DFT results

Crystal & Symmetry & Theory & Result \\
\hline
TcSc2Si2 & P4/mbm, #127 & DFT (r2SCAN) & superconducting gap variation across the Fermi surface (r2SCAN, SOC-corrected where applicable) 72 %; intrinsic London penetration depth from r²SCAN, with any correction for spin-orbit coupling 72 nm; clean-limit coherence length (r2SCAN, with any SOC correction) 349 nm; λ × mean-squared phonon energy from r2SCAN (SOC correction included, if any) 278 meV²; ω_ln 18.8 meV \\
Zr4BN3 & Pm-3m, #221 & DFT (r2SCAN) & superconducting gap variation across the Fermi surface (r2SCAN, SOC-corrected where applicable) 62 %; intrinsic London penetration depth from r²SCAN, with any correction for spin-orbit coupling 47 nm; clean-limit coherence length (r2SCAN, with any SOC correction) 111 nm; λ × mean-squared phonon energy from r2SCAN (SOC correction included, if any) 1065 meV²; r2SCAN logarithmically averaged phonon energy ħω_log, with the spin-orbit coupling correction if any 31.1 meV \\
Dy4AsS3 & Pm-3m & DFT (r2SCAN) & superconducting gap variation across the Fermi surface (r2SCAN, SOC-corrected where applicable) 66 %; intrinsic London penetration depth from r²SCAN, with any correction for spin-orbit coupling 42 nm; clean-limit coherence length (r2SCAN, with any SOC correction) 827 nm; λ × mean-squared phonon energy from r2SCAN (SOC correction included, if any) 149 meV²; ω_ln 13.0 meV \\
ZnHo2 & I4/mmm, #139 & DFT (r2SCAN) & superconducting gap variation across the Fermi surface (r2SCAN, SOC-corrected where applicable) 50 %; intrinsic London penetration depth from r²SCAN, with any correction for spin-orbit coupling 96 nm; clean-limit coherence length (r2SCAN, with any SOC correction) 30 nm; twice the first moment of the Eliashberg function α²F(ω) 89 meV²; r2SCAN logarithmically averaged phonon energy ħω_log, with the spin-orbit coupling correction if any 8.3 meV \\
Ca2GaSi3 & Imm2 & DFT (r2SCAN) & superconducting gap variation across the Fermi surface (r2SCAN, SOC-corrected where applicable) 57 %; intrinsic London penetration depth from r²SCAN, with any correction for spin-orbit coupling 57 nm; clean-limit coherence length (r2SCAN, with any SOC correction) 317 nm; λ × mean-squared phonon energy from r2SCAN (SOC correction included, if any) 280 meV²; r2SCAN logarithmically averaged phonon energy ħω_log, with the spin-orbit coupling correction if any 15.0 meV \\
La12Ni6Zn & Im-3 & DFT (r2SCAN) & superconducting gap variation across the Fermi surface (r2SCAN, SOC-corrected where applicable) 31 %; intrinsic London penetration depth from r²SCAN, with any correction for spin-orbit coupling 128 nm; clean-limit coherence length (r2SCAN, with any SOC correction) 32 nm; λ × mean-squared phonon energy from r2SCAN (SOC correction included, if any) 62 meV²; ω_ln 5.7 meV \\
In5Mg6Sr3 & Immm, #71 & DFT (r2SCAN) & superconducting gap variation across the Fermi surface (r2SCAN, SOC-corrected where applicable) 40 %; intrinsic London penetration depth from r²SCAN, with any correction for spin-orbit coupling 72 nm; clean-limit coherence length (r2SCAN, with any SOC correction) 312 nm; λ × mean-squared phonon energy from r2SCAN (SOC correction included, if any) 112 meV²; r2SCAN logarithmically averaged phonon energy ħω_log, with the spin-orbit coupling correction if any 9.9 meV; pair-breaking current density in the absence of defects 6.2 MA/cm² \\
Nb2Se & P4/nmm & DFT (r2SCAN) & superconducting gap variation across the Fermi surface (r2SCAN, SOC-corrected where applicable) 66 %; intrinsic London penetration depth from r²SCAN, with any correction for spin-orbit coupling 94 nm; clean-limit coherence length 32.3 nm; λ × mean-squared phonon energy from r2SCAN (SOC correction included, if any) 235 meV²; r2SCAN logarithmically averaged phonon energy ħω_log, with the spin-orbit coupling correction if any 12.0 meV \\
Cu2Sc & Imma, #74 & DFT (r2SCAN) & superconducting gap variation across the Fermi surface (r2SCAN, SOC-corrected where applicable) 55 %; intrinsic London penetration depth from r²SCAN, with any correction for spin-orbit coupling 54 nm; clean-limit coherence length (r2SCAN, with any SOC correction) 289 nm; λ × mean-squared phonon energy from r2SCAN (SOC correction included, if any) 146 meV²; ω_ln 11.8 meV \\
Nb4SiC3 MAX phase & - & DFT (r2SCAN) & superconducting gap variation across the Fermi surface (r2SCAN, SOC-corrected where applicable) 22 %; intrinsic London penetration depth from r²SCAN, with any correction for spin-orbit coupling 63 nm; clean-limit coherence length (r2SCAN, with any SOC correction) 31 nm; λ × mean-squared phonon energy from r2SCAN (SOC correction included, if any) 1106 meV²; ω_ln 24.9 meV \\
LaAl4 & I4/mmm & DFT (r2SCAN) & superconducting gap variation across the Fermi surface (r2SCAN, SOC-corrected where applicable) 32 %; intrinsic London penetration depth from r²SCAN, with any correction for spin-orbit coupling 48 nm; clean-limit coherence length (r2SCAN, with any SOC correction) 422 nm; λ × mean-squared phonon energy from r2SCAN (SOC correction included, if any) 249 meV²; r2SCAN logarithmically averaged phonon energy ħω_log, with the spin-orbit coupling correction if any 15.1 meV; thermodynamic critical field μ₀H_c(T = 0 K) 13 mT \\
TiSc2N3 & I4/mmm, #139 & DFT (r2SCAN) & superconducting gap variation across the Fermi surface (r2SCAN, SOC-corrected where applicable) 319 %; intrinsic London penetration depth from r²SCAN, with any correction for spin-orbit coupling 47 nm; clean-limit coherence length (r2SCAN, with any SOC correction) 505 nm; λ × mean-squared phonon energy from r2SCAN (SOC correction included, if any) 840 meV²; r2SCAN logarithmically averaged phonon energy ħω_log, with the spin-orbit coupling correction if any 34.6 meV \\